First-principles data

Task: estimate the LDA on r²SCAN+rVV10 geometries result for a shorted capacitor of polar (Pca21) Hf0.5Zr0.5O2 (111) between Ru(0001) electrodes (6 cation planes thick, ordered alloy, hcp Ru strained to fit the film, abrupt single-domain model, polarization counted from cubic fluorite, with Al in place of all the outermost cations and 1/2 O removed for each outermost cation at its top interface, polarized toward the top interface) (remark: not checked against measurements).
Answer: change in conduction band offset at the top electrode relative to the stoichiometric interface -0.20 eV

Task: estimate the LDA on r²SCAN+rVV10 geometries result for a shorted FeCAP made of (001)-oriented Pca21 Hf0.5Zr0.5O2 and W(110) electrodes (8 cation planes thick, ordered alloy, bcc W strained to fit the film, abrupt single-domain model, polarization counted from cubic fluorite, with 1/6 O added for each outermost cation at its top interface, polarized toward the top interface) (remark: not checked against measurements).
Answer: change in conduction band offset at the top electrode relative to the stoichiometric interface -0.01 eV

Task: estimate the LDA on r²SCAN+rVV10 geometries result for a shorted FeCAP made of (001)-oriented Pca21 Hf0.5Zr0.5O2 and Mo(110) electrodes (8 cation planes thick, ordered alloy, bcc Mo strained to fit the film, abrupt single-domain model, polarization counted from cubic fluorite, with Al in place of all the outermost cations and 1/2 O removed for each outermost cation at its top interface, polarized toward the top interface) (remark: not checked against measurements).
Answer: change in conduction band offset at the top electrode relative to the stoichiometric interface -0.40 eV

Task: estimate the TASK on r²SCAN+rVV10 geometries result for a ferroelectric Pca2_1 Hf0.5Zr0.5O2(001) film sandwiched between Ti-terminated TiN(111) electrodes under short-circuit conditions (8 cation planes thick, ordered alloy, rock-salt TiN strained to fit the film, abrupt single-domain model, polarization counted from cubic fluorite, with 1/2 O removed for each outermost cation at its top interface, polarized toward the top interface) (remark: not checked against measurements; the film became distorted at an interface; the reference film became distorted at an interface).
Answer: change in conduction band offset at the top electrode relative to the stoichiometric interface 0.18 eV